DD-PBE0 predicts that a substitutional scandium impurity at the lutetium site (Sc_Lu) (site 2 of 3) in Lu3YLa2O9 in P3m1, trigonal (substitution level 1/9) has a calculated max. energy gap near E_F of 5.959 eV and a calculated gap between the highest occupied and lowest unoccupied levels of 5.959 eV. r²SCAN gives Au2Sb in P63/mmc a density of electronic states g(E) within roughly 0.2 eV on either side of the Fermi level of 0.320 states/eV per atom. LDA gives the KGeTe3(001) surface in P-1, triclinic (t_film = 6.5 Å) an electron affinity of 3.7 eV. r²SCAN+SOC predicts that W5Ta2 in R-3m, rhombohedral has a density of electronic states g(E) within roughly 0.2 eV on either side of the Fermi level of 0.346 states/eV per atom. PBEsol predicts that neutral antisite antimony on the tellurium sublattice (Sb_Te) (site 1 of 5) in a sheet of ordered BiSbS0.5Te2.5 (20-atom cell, μ_i = μ_i(pure element)) has a formation energy of 1.1 eV. MACE-MPA-0 (machine-learned potential) gives Nb4TiC4 in I4/m, tetragonal a K_0 of 248 GPa. LDA gives neutral antisite selenium on the tellurium sublattice (Se_Te) (site 2 of 3) in ordered PbSe0.25Te0.75 in Pm, monoclinic (32-atom cell, μ_i = μ_i(pure element)) (remark: doubtful: it includes the strain energy of another functional's geometry) a formation energy of -0.1 eV. BEEF-vdW predicts that a neutral indium vacancy (V_In) in InAg2Y5 in I4/mcm, tetragonal (32-atom cell, μ_i = μ_i(pure element)) (remark: doubtful: it includes the strain energy of another functional's geometry) has a formation energy of 2.4 eV. HSE06 gives a neutral cerium vacancy (V_Ce) in NiCeSb2 in P4/nmm, tetragonal (32-atom host supercell) a density of electronic states g(E) within roughly 0.4 eV on either side of the Fermi level of 0.736 states/eV per atom. r²SCAN gives Ga2PdHf6 in P-62m, hexagonal a calculated band-gap energy of 0.0 eV. LDA gives a substitutional indium impurity at the nickel site (In_Ni) in NiSi2 in Fm-3m, cubic (substitution level 1/16) (remark: doubtful: it includes the strain energy of another functional's geometry) a ΔE_sub of 4.9 eV. HSE06 predicts that the GaTl2LiF6(11-20) surface in P-3m1, trigonal (t_film = 8.8 Å) has a calculated minimum vertical band gap of 6.082 eV. r²SCAN+rVV10 gives the (010) surface of ScIrO4 in P21/c (7.6 Å film) an E_vac − E_F of 6.2 eV. MS0 gives SrCa4Ag2 in P21/m (remark: doubtful: it includes the strain energy of another functional's geometry) an E_f of -0.2 eV atom⁻¹. PET-MAD-S 1.6 (machine-learned potential) predicts that In5N2As2Sb in Cm, monoclinic has an E_f of -0.1 eV atom⁻¹. HISS gives the SrRbCl3(001) surface in Pnma, orthorhombic (t_film = 7.6 Å) an electron affinity of 1.7 eV.